| crystal | system | method | remark | C_Q(⁷¹Ga) [MHz] |
|---|---|---|---|---|
| InGaZnO₄ with an amorphous structure | Ga atom (bonded to 4 O; 3.92 Å from the defect) at an O vacancy holding one H (charge -1; as H on metal; the missing O was bonded to 2 In and 2 Zn; nearest metals In at 2.0 Å, Zn at 2.0 Å, In at 2.5 Å, Zn at 2.8 Å and Ga at 3.6 Å) | HSE06 on r2SCAN geometries | such values missed their lab check; a learned potential made the glass; it may ionize in a larger cell; metals trap two of the electrons, and in HSE06 such forms are almost never as stable as charge +1 | 10.5 |
| Ga₂O₃ with an amorphous structure | Ga atom (bonded to 5 O at 1.87 to 2.12 Å), quenched sample no. 2, free of defects | LAK on r2SCAN geometries | such values missed their lab check; a learned potential made the glass | -18.4 |
| amorphous In-Ga-Zn-O (In:Ga:Zn = 4:2:3) | Ga atom (bonded to 5 O; to 4 O without the defect; 3.28 Å from the defect) at an O vacancy holding one H (charge -1; as H on metal; the missing O was bonded to 2 In and 1 Zn; nearest metals In at 1.7 Å, In at 2.1 Å, Zn at 2.1 Å, In at 3.4 Å and In at 3.5 Å) | LAK on r2SCAN geometries | such values missed their lab check; a learned potential made the glass; metals trap two of the electrons, and in HSE06 such forms are almost never as stable as charge +1; the sign means little, as η is near 1 | -17.3 |
| a-InGaO (In:Ga = 1:5) | Ga atom (bonded to 5 O at 1.83 to 2.04 Å), quenched sample no. 2, free of defects | r2SCAN with semicore states | such values missed their lab check; a learned potential made the glass | -19.1 |
| amorphous Ga-Zn oxide (Ga:Zn = 5:1) | Ga atom (bonded to 5 O; 3.60 Å from the defect) at an O vacancy (charge 0; the missing O was bonded to 3 Ga; nearest metals Ga at 1.4 Å, Ga at 1.5 Å, Ga at 2.1 Å, Ga at 3.2 Å and Ga at 3.3 Å) | HSE06 on r2SCAN geometries | such values missed their lab check; a learned potential made the glass | -10.2 |
| amorphous In-Ga-Zn-O (In:Ga:Zn = 1:3:2) | Ga atom (bonded to 4 O at 1.84 to 1.88 Å), quenched sample no. 4, free of defects | HSE06 on r2SCAN geometries | such values missed their lab check; a learned potential made the glass | -17.8 |
| a-InGaO (In:Ga = 1:1) | Ga atom (bonded to 4 O; 3.77 Å from the defect) at interstitial H (charge -1; as a hydroxyl; nearest metals Ga at 2.3 Å, In at 2.5 Å, In at 2.8 Å, In at 3.1 Å and In at 3.4 Å) | LAK on r2SCAN geometries | such values missed their lab check; a learned potential made the glass; metals trap two of the electrons, and in HSE06 such forms are almost never as stable as charge +1; includes a lasting rearrangement of the glass | 19.7 |
| amorphous In-Ga-Zn oxide (In:Ga:Zn = 2:1:1) | Ga atom (bonded to 4 O; 3.66 Å from the defect) at interstitial H (charge +1; as a hydroxyl; nearest metals In at 2.4 Å, In at 2.5 Å, Ga at 2.6 Å, In at 2.8 Å and In at 3.0 Å) | HSE06 on r2SCAN geometries | such values missed their lab check; a learned potential made the glass | 22.6 |